monoclinic LaLu3N2Se2F2 (space group Cm, #8)
functional: r²SCAN+SOC
energy of mixing from La2NSeF and Lu2NSeF in the C2/m structure: 53.15 meV/atom

monoclinic LaLuNSeF (space group C2/m, #12)
functional: AM05
remark: doubtful: the cell and its end members may not have kept one structure
energy of mixing from La2NSeF and Lu2NSeF in the C2/m structure: 56.93 meV/atom